monoclinic Y$_2$CoGa in #11 / r2SCAN / shear modulus: 22.1 GPa / Young's modulus: 59.4 GPa / Poisson ratio: 0.35 / density: 5.71 g/cm³ / hydrostatic bulk modulus: 64.0 GPa / universal anisotropy index: 1.9
Ca3Pd9B2As in P-3m1 / r2SCAN / plasma frequency: 2.04 eV / rms Fermi velocity: 3.99 ×10⁵ m/s / resistivity times mean free path: 51.4 ×10⁻¹⁶ Ω m² / lowest plasma frequency: 1.88 eV / highest plasma frequency: 2.11 eV / resistivity times mean free path along best axis: 47.8 ×10⁻¹⁶ Ω m²
monoclinic KSrPSe$_4$ in #11 / r2SCAN+rVV10 / energy above hull: 0.0 meV/atom / cohesive energy: 3.63 eV/atom / density: 3.86 g/cm³
tetragonal Fe$_4$CoRh$_3$ in #123 / r2SCAN / colour CIELAB (L*): 79 / colour CIELAB (a*): 0.00 / colour CIELAB (b*): -4 / colour CIELAB (C*): 4
Fe4CoB2P in I4/mcm / r2SCAN / colour CIELAB (L*): 77 / colour CIELAB (a*): -1 / colour CIELAB (b*): 4 / colour CIELAB (C*): 4
hexagonal Hf$_2$RhAl$_3$ in #194 / r2SCAN / mean Bader charge (Hf): 1.15 e / mean Bader charge (Rh): -3.61 e / mean Bader charge (Al): 0.44 e
monoclinic RaLaZnRuO$_6$ in #8 / r2SCAN / Curie Weiss temperature: -134 K
trigonal Pd$_3$Zn$_2$Al in #164 / r2SCAN / mean Bader charge (Pd): -0.92 e / mean Bader charge (Zn): 0.47 e / mean Bader charge (Al): 1.81 e
rhombohedral TlClO$_3$ (thallium(I) chlorate) in #160 / r2SCAN / electrons per atom (filled shells, Tl 6s): 1.9 / band centre from the valence band top (filled shells, Tl 6s): -2.25 eV / electrons per atom (filled shells, Tl 6p): 0.5 / band centre from the valence band top (filled shells, Tl 6p): -3.31 eV / electrons per atom (filled shells, Cl 3p): 2.4 / band centre from the valence band top (filled shells, Cl 3p): -6.68 eV
hexagonal Tl$_3$OBr in #194 / r2SCAN + SOC / r2SCAN gap with the coupling: 1.34 eV
orthorhombic LaCrSb$_3$ (lanthanum chromium triantimonide) in #57 / r2SCAN+rVV10 (remark: metallic, and in good metals electrons carry most of the heat) / bulk over shear modulus: 1.88 / longitudinal sound speed: 4.00 km/s / transverse sound speed: 2.23 km/s / mean sound speed: 2.48 km/s / Debye temperature: 250 K / minimum lattice thermal conductivity: 0.54 W/(m K)
Li4MnV3O8 in C2/m / r2SCAN+U / site moments (Mn): 3.31 μB
monoclinic NbTe$_4$I in #14 / r2SCAN+rVV10 / electrons per atom (filled shells, Nb 4d): 4.4 / electrons per atom (filled shells, Te 5s): 1.9 / band centre from the valence band top (filled shells, Te 5s): -10.85 eV / electrons per atom (filled shells, Te 5p): 4.0 / band centre from the valence band top (filled shells, Te 5p): -2.61 eV / electrons per atom (filled shells, I 5p): 5.4
cubic PuRh$_3$ in #221 / r2SCAN / mean interband ε2 from 800 to 2500 nm: 40
C10H10Cl3MnN2O in P-1 / r2SCAN+rVV10 / hole mass (at 15° from [111]): 40 m_e
rhombohedral Ag$_2$GaBi in #166 / r2SCAN / field gradient Vzz (Bi): 36.9 ×10²¹ V/m² / field gradient's asymmetry (Bi): 0.00 / quadrupole coupling size (Bi): 376 MHz / highest NQR line (Bi): 62.7 MHz
Ni6Pt5Ga in Immm / r2SCAN / log moment slope with log volume: 1.36 / hydrostatic bulk modulus: 221 GPa
rhombohedral ScCrAs$_2$ in #166 / r2SCAN / electrons per atom (filled shells, As 4p): 4.0 / band centre from the Fermi level (filled shells, As 4p): -3.22 eV
C3H9Cl3MnN2O2 in Pca21 / r2SCAN+U+rVV10 / bulk modulus: 20 GPa
tetragonal BaPdGe$_3$ in #107 / r2SCAN / field gradient Vzz (Ba): 1.93 ×10²¹ V/m² / field gradient's asymmetry (Ba): 0.00 / quadrupole coupling size (Ba): 11.0 MHz / highest NQR line (Ba): 5.50 MHz
orthorhombic Ni$_3$Pt$_2$ in #43 / r2SCAN / states at Fermi level with spin-orbit coupling: 1.19 per eV per atom / cohesive energy with spin-orbit coupling: 4.81 eV/atom
cubic W$_3$Mn in #223 / r2SCAN / mean Bader basin volume (W): 16.4 Å³ / mean Bader basin volume (Mn): 11.4 Å³
monoclinic Pd$_4$Zn$_3$In$_2$ in #12 / r2SCAN / resistivity times mean free path along worst axis: 15.2 ×10⁻¹⁶ Ω m²
AuSbSe in Pc / r2SCAN + SOC / valence spin splitting: 170 meV / conduction spin splitting: 35 meV
LiNiScF6 in P42nm / r2SCAN+U / mean Bader charge (Li): 0.92 e / mean Bader charge (Ni): 1.51 e / mean Bader charge (Sc): 2.26 e / mean Bader charge (F): -0.78 e
monoclinic Ba$_6$BiSb$_2$P in #14 / r2SCAN+rVV10 / mean Bader charge (Ba): 1.27 e / mean Bader charge (Bi): -1.83 e / mean Bader charge (Sb): -1.92 e / mean Bader charge (P): -1.94 e
Au6Ge2Sb in C2/m / r2SCAN / reflectance (450 nm): 78 % / reflectance (550 nm): 80 % / reflectance (633 nm): 80 % / reflectance (650 nm): 80 %
Cs2TcOF5 in I4mm / r2SCAN / quadrupole coupling size (Tc): 48.8 MHz / highest NQR line (Tc): 8.13 MHz / field gradient Vzz (O): 9.72 ×10²¹ V/m² / field gradient's asymmetry (O): 0.75 / quadrupole coupling size (O): 6.02 MHz / highest NQR line (O): 1.66 MHz
trigonal SrInAlGe$_2$ in #156 / r2SCAN / computed band gap: 0.00 eV
tetragonal Ni$_6$IrCu in #123 / r2SCAN / log moment slope with log volume: 0.98 / hydrostatic bulk modulus: 222 GPa
La2AlGe2 in C2/m / r2SCAN / elastic constant (C46): 5.7 GPa
rhombohedral YZnPO in #166 / r2SCAN + SOC / valence spin splitting: 0.00 meV / valence spin splitting coefficient α: 0.00 eV Å / conduction spin splitting: 0.00 meV / conduction spin splitting coefficient α: 0.00 eV Å